DFT results

formula; case; functional; remark; result
InP (F-43m) at 6.25% Si occupancy of the P site (1.2×10²¹ Si atoms per cm³); ordered neutral dopants, r2SCAN+rVV10 lattice parameters of the pristine host, spin-orbit coupling neglected; LAK on r2SCAN geometries; not checked against measurements; "shift of the valence band edge on doping (aligned at the host's cores) 0.247 eV; spectral weight kept by the valence band edge 86 %; share of the valence band edge on Si 9.2 %; shift of the conduction band edge on doping (aligned at the host's cores) 0.165 eV; spectral weight kept by the conduction band edge 95 %; share of the conduction band edge on Si 1.8 %"
bulk ZnO (P63mc) in which hydrogen occupies 2.78% of the oxygen positions (impurity density 1.2×10²¹ cm⁻³); neutral dopants in a periodic supercell, lattice constants fixed at the undoped r2SCAN values, 3m site symmetry, without SOC; LAK on r2SCAN geometries; "not checked against measurements; another form is close in energy, and other methods may prefer it"; "shift of the valence band edge on doping (aligned at the host's cores) -0.032 eV; spectral weight kept by the valence band edge 88 %; share of the valence band edge on H 0.0 %; shift of the conduction band edge on doping (aligned at the host's cores) 0.178 eV; spectral weight kept by the conduction band edge 95 %; share of the conduction band edge on H 2.4 %"
InGaZnO4 (space group R3m) with 6.25% Zr substitution on the In sublattice (7.7×10²⁰ cm⁻³); crystalline, Ga and Zn in distinct layers, ordered neutral dopants, lattice constants fixed at pristine r2SCAN values, SOC neglected; r²SCAN; not checked against measurements; "shift of the valence band edge on doping (aligned at the host's cores) -0.002 eV; spectral weight kept by the valence band edge 98 %; share of the valence band edge on Zr 0.0 %; shift of the conduction band edge on doping (aligned at the host's cores) 0.037 eV; spectral weight kept by the conduction band edge 98 %; share of the conduction band edge on Zr 0.4 %"
β-Ga2O3 (C2/m) with substitutional Al_Ga at a concentration of 1.6×10²¹ cm⁻³ (4.17% of Ga sites); dopants: neutral and periodic, site neighbors: 6 O, lattice: undoped r2SCAN, site symmetry: m, SOC: off; r²SCAN; "not checked against measurements; another form is close in energy, and other methods may prefer it"; "shift of the valence band edge on doping (aligned at the host's cores) 0.019 eV; spectral weight kept by the valence band edge 99 %; share of the valence band edge on Al 0.0 %; shift of the conduction band edge on doping (aligned at the host's cores) 0.045 eV; spectral weight kept by the conduction band edge 100 %; share of the conduction band edge on Al 1.0 %"
P-doped 3C-SiC (F-43m, 7.6×10²⁰ cm⁻³, 1.56% of Si sites substituted); regularly spaced neutral dopants, constrained to the pristine r2SCAN cell, no SO coupling; TASK on r2SCAN geometries; not checked against measurements; "shift of the valence band edge on doping (aligned at the host's cores) -0.023 eV; spectral weight kept by the valence band edge 98 %; share of the valence band edge on P 0.3 %; shift of the conduction band edge on doping (aligned at the host's cores) -0.054 eV; spectral weight kept by the conduction band edge 99 %; share of the conduction band edge on P 2.5 %"
C-doped InAs (F-43m, 5.6×10²⁰ cm⁻³, 3.12% of As sites substituted); ordered neutral dopants, r2SCAN+rVV10 lattice parameters of the pristine host, spin-orbit coupling neglected; r²SCAN; not checked against measurements; "shift of the valence band edge on doping (aligned at the host's cores) 0.027 eV; spectral weight kept by the valence band edge 98 %; share of the valence band edge on C 2.0 %; shift of the conduction band edge on doping (aligned at the host's cores) -0.059 eV; spectral weight kept by the conduction band edge 97 %; share of the conduction band edge on C 2.1 %"
Si3Ge (P-4m2) doped with gallium to 7.5×10²⁰ cm⁻³ (2.08% of the silicon sites); ordered alloy, periodic array of neutral dopants, site beside 2 Si and 2 Ge, at the undoped r2SCAN lattice, site symmetry mm2, no spin-orbit coupling; TASK on r2SCAN geometries; "not checked against measurements; another form is close in energy, and other methods may prefer it"; "shift of the valence band edge on doping (aligned at the host's cores) 0.121 eV; spectral weight kept by the valence band edge 97 %; share of the valence band edge on Ga 3.5 %; shift of the conduction band edge on doping (aligned at the host's cores) 0.066 eV; spectral weight kept by the conduction band edge 98 %; share of the conduction band edge on Ga 1.1 %"
1.5×10²¹ cm⁻³ Sn-doped Si3Ge (P-4m2 host, Si-site dopant fraction 4.17%); ordered alloy, periodic array of neutral dopants, site beside 2 Si and 2 Ge, at the undoped r2SCAN lattice, site symmetry mm2, no spin-orbit coupling; TASK on r2SCAN geometries; "not checked against measurements; another form is close in energy, and other methods may prefer it"; "shift of the valence band edge on doping (aligned at the host's cores) 0.067 eV; spectral weight kept by the valence band edge 96 %; share of the valence band edge on Sn 6.8 %; shift of the conduction band edge on doping (aligned at the host's cores) 0.001 eV; spectral weight kept by the conduction band edge 98 %; share of the conduction band edge on Sn 3.0 %"
In2O3 (Ia-3) at a substitutional Tl doping level of 1.9×10²¹/cm³ (6.25% of In positions); neutral dopant in a periodic supercell, site coordinated by 6 O, undoped r2SCAN lattice parameters, site symmetry 2, without SOC; LAK on r2SCAN geometries; "not checked against measurements; another form is close in energy, and other methods may prefer it"; "shift of the valence band edge on doping (aligned at the host's cores) 0.010 eV; spectral weight kept by the valence band edge 98 %; share of the valence band edge on Tl 1.2 %; shift of the conduction band edge on doping (aligned at the host's cores) -0.149 eV; spectral weight kept by the conduction band edge 98 %; share of the conduction band edge on Tl 8.0 %"
bulk GaN (P63mc) in which selenium occupies 6.25% of the nitrogen positions (impurity density 2.7×10²¹ cm⁻³); regularly spaced neutral dopants, constrained to the pristine r2SCAN cell, no SO coupling; LAK on r2SCAN geometries; "not checked against measurements; its carriers are neither clearly free nor bound"; "shift of the valence band edge on doping (aligned at the host's cores) 0.234 eV; spectral weight kept by the valence band edge 60 %; share of the valence band edge on Se 24 %"
SnO2 (P42/mnm) with Ti on 6.25% of the Sn sites (1.7×10²¹ cm⁻³); periodic array of neutral dopants, at the undoped r2SCAN lattice, no spin-orbit coupling; HSE06 on r2SCAN geometries; not checked against measurements; "shift of the valence band edge on doping (aligned at the host's cores) 0.064 eV; spectral weight kept by the valence band edge 98 %; share of the valence band edge on Ti 0.0 %; shift of the conduction band edge on doping (aligned at the host's cores) 0.223 eV; spectral weight kept by the conduction band edge 93 %; share of the conduction band edge on Ti 1.1 %"
Si3Ge (P-4m2) doped with indium to 3.8×10²⁰ cm⁻³ (1.04% of the silicon sites); ordered alloy, periodic array of neutral dopants, site beside 2 Si and 2 Ge, at the undoped r2SCAN lattice, site symmetry mm2, no spin-orbit coupling; LAK on r2SCAN geometries; "not checked against measurements; another form is close in energy, and other methods may prefer it"; "shift of the valence band edge on doping (aligned at the host's cores) 0.145 eV; spectral weight kept by the valence band edge 79 %; share of the valence band edge on In 6.9 %; shift of the conduction band edge on doping (aligned at the host's cores) 0.020 eV; spectral weight kept by the conduction band edge 98 %; share of the conduction band edge on In 0.5 %"
GaAs (F-43m) at 6.25% C occupancy of the As site (1.4×10²¹ C atoms per cm³); regularly spaced neutral dopants, constrained to the pristine r2SCAN cell, no SO coupling; HSE06 on r2SCAN geometries; not checked against measurements; "shift of the valence band edge on doping (aligned at the host's cores) 0.085 eV; spectral weight kept by the valence band edge 96 %; share of the valence band edge on C 3.4 %; shift of the conduction band edge on doping (aligned at the host's cores) -0.180 eV; spectral weight kept by the conduction band edge 93 %; share of the conduction band edge on C 4.6 %"
Sb-substituted beta-Ga2O3 (C2/m, Ga-site fraction 1.67%, dopant concentration 6.3×10²⁰ cm⁻³); dopants: neutral and periodic, site neighbors: 6 O, lattice: undoped r2SCAN, site symmetry: m, SOC: off; LAK on r2SCAN geometries; "not checked against measurements; another form is close in energy, and other methods may prefer it"; "shift of the valence band edge on doping (aligned at the host's cores) -0.013 eV; spectral weight kept by the valence band edge 98 %; share of the valence band edge on Sb 0.1 %"
Si3Ge (P-4m2) doped with indium to 7.5×10²⁰ cm⁻³ (6.25% of the germanium sites); atomically ordered alloy, neutral dopants on a regular lattice, r2SCAN cell of the dopant-free crystal, SOC off; TASK on r2SCAN geometries; not checked against measurements; "shift of the valence band edge on doping (aligned at the host's cores) 0.171 eV; spectral weight kept by the valence band edge 91 %; share of the valence band edge on In 5.7 %; shift of the conduction band edge on doping (aligned at the host's cores) 0.061 eV; spectral weight kept by the conduction band edge 97 %; share of the conduction band edge on In 2.3 %"
Ta-substituted 2H-MoSe2 (P63/mmc, 2% of Mo replaced, N_Ta = 3.2×10²⁰ cm⁻³); layered bulk crystal, periodic neutral dopants, pristine r2SCAN+rVV10 cell, no SOC; TASK on r2SCAN+rVV10 geometries; not checked against measurements; "shift of the valence band edge on doping (aligned at the host's cores) 0.044 eV; spectral weight kept by the valence band edge 96 %; share of the valence band edge on Ta 2.0 %; shift of the conduction band edge on doping (aligned at the host's cores) 0.016 eV; spectral weight kept by the conduction band edge 98 %; share of the conduction band edge on Ta 0.2 %"